DFT results

| crystal | symmetry | case | functional | remark | result |
|---|---|---|---|---|---|
| monoclinic ZrO2 | - | fluorine–vacancy pair moving on the oxygen sublattice, 3+ charge state | r2SCAN | The guest and the vacancy have formal charges of one sign, so they may repel, and be kept together only by the definition | migration energy in the (1 0 0) plane 1.24 eV; maximum saddle-point energy of jumps in which the solute moves 0.78 eV; upper bound on the 3D migration barrier 1.84 eV |
| Sr(OH)2 | Pnma | (101) surface, ending in half a plane of O over 2 H, from the bulk band edges | r2SCAN | - | IP 5.73 eV |
| TlCd(NO2)3 | R3, no. 146 | carbon substituting for oxygen, 9b site (0.0, 0.77, 0.29), in equilibrium with the compound's decomposition products | r2SCAN with HSE06 band edges | further charges may be stable | defect formation energy ΔHD,q (q = 0, EF = EV) 6.68 eV |
| Ba7Zr(BO3)6 | R-3, no. 148 | zirconium-on-barium antisite, Wyck. 3a, frac. coords. 0 0 0 | HSE06 | further charges may be stable | transition level ε(2+/+) measured from the VBM 4.84 eV; transition level ε(2+/+) measured down from the CBM 0.90 eV |
| orthorhombic antiperovskite Ba3GeO | - | (010) surface, terminated by a half layer of Ba over BaGe, from the bulk band edges | r2SCAN+rVV10 | - | conduction band minimum below the vacuum level 1.79 eV |
| GaP | - | Ta migration by the interstitial mechanism, zinc-blende, charge +2, unpaired electrons: 3 | RPA+ on r2SCAN's orbitals | If the spin changes on the way, to 1 unpaired electrons, the barrier in r2SCAN could be as low as 1.89 eV; If the spin changes on the way, to 1 unpaired electrons, the barrier in HSE06 could be as low as 2.06 eV | ΔEm for three-dimensional migration 2.29 eV |
| alpha-NaFeO2-type SrHfN2 | - | lanthanum substituting for strontium | HSE06 | - | transition level ε(+/0) measured from the VBM 1.19 eV; transition level ε(+/0) measured down from the CBM 0.00 eV |
| SrAs | P-62m | Se on As's site, site 4h at 1/3 2/3 0.21 | r2SCAN+rVV10 with HSE06 band edges | further charges may be stable | 0–0 transition energy for electron capture starting from charge state 0 0.43 eV; relaxation energy E_rel (electron capture, initial charge 0) 0.38 eV; average phonon energy for electron capture in charge state 0 20 meV; lower bound on the HR factor for electron capture at charge 0 19.1; classical ΔEb for nonradiative electron capture at charge 0 0.00 eV |
| Nd2Co(SO4)2(TeO3)2 | P-1, no. 2 | (010) surface, terminated by O over O and O | r2SCAN+U | 4f moments left out | μ_loc (topmost Co atoms) 2.62 Bohr magnetons |
| MgCdTe2 | R3m, no. 160 | promethium substituting for cadmium, under the most favorable growth conditions for the defect | r2SCAN+rVV10 with HSE06 band edges | further charges may be stable | midgap formation energy 1.22 eV |
| NpP | Fm-3m | - | r2SCAN | - | magnetic moment 1.94 Bohr magnetons per atom |
| beta-K2CO3 | - | native oxygen interstitial | r2SCAN with HSE06 band edges | - | luminescence band width at 300 K for capture of a hole by the defect with charge -2 0.67 eV |
| C15 NbCo2 | Fd-3m, no. 227 | (110) surface, terminated by a half layer of Co over NbCo | r2SCAN | - | surface formation energy 2.82 J/m² |
| La6MoO12 | R-3, no. 148 | native lanthanum interstitial | DD-RSH-CAM | further charges may be stable | transition level ε(3+/2+) measured from the VBM 2.90 eV; transition level ε(3+/2+) measured down from the CBM 1.80 eV; transition level ε(2+/+) measured from the VBM 3.51 eV; transition level ε(2+/+) measured down from the CBM 1.19 eV |
| BaGe | Cmcm, no. 63 | (001) surface, terminated by BaGe over BaGe | r2SCAN | - | isotropic part of the surface stress tensor (positive for tension) 0.9 N/m |
| Li2CdSnS4 | Pmn21, no. 31 | vacancy on the sulfur sublattice, Wyck. 2a, frac. coords. 0 0.68 0.63 | r2SCAN with HSE06 band edges | further charges may be stable | free-to-bound emission linewidth at 300 K (electron capture in charge state +2) 0.58 eV |